Computed values

## Pt2CuZn (space group Cmmm)
PBEsol results
DOS near E$_F$ (about ±0.2 eV): 0.405 states/eV per atom
mean carrier speed at the Fermi energy: 6.436 10⁵ m/s
Hill-averaged shear modulus G$_H$: 69.86 GPa
Hill-averaged Young's modulus: 189.1 GPa
energy difference ΔE with respect to the I4/mmm phase: 3.31 meV/atom
Hill-averaged Poisson ratio: 0.353